Simulation summary

Compound & Symmetry & Functional & Volumetric mass density [g/cm3] & Decomposition energy (negative if stable) [meV atom⁻¹] & Atomisation energy per atom [eV/atom] \\
\hline
BaEuSiO$_{4}$ & Pnma, No. 62 & r2SCAN & 5.80 & 31 & 6.11 \\